{"formula": "tetragonal zirconium oxide sulfide", "case": "neutral Zr vacancy defect, 24-atom host supercell", "xc": "DD-RSH-CAM", "remark": "doubtful", "net μ_spin per cell [μ_B]": 0.500, "maximum spin magnetic moment on a single atom [μ_B]": 0.461}